Calculated properties

silicon substituted on the hafnium site at the 180° domain wall on (100) in ferroelectric Pca2_1 HfO2 (with the tetragonal pattern reversed and the polar layers in register, charge 0, defect at (0, 0, 0) of the non-polar parent's cell, one defect per 51 Å² of wall) was studied in r²SCAN+rVV10, where its smallest Si bond length, most stable domain-wall configuration equals 1.65 angstrom, its Bader partial charge of the silicon atom at its most favorable site at the domain wall equals 3.28 e, its shortest bond distance around Si in the more stable domain equals 1.67 angstrom and its Bader charge of Si in its preferred domain equals 3.30 e.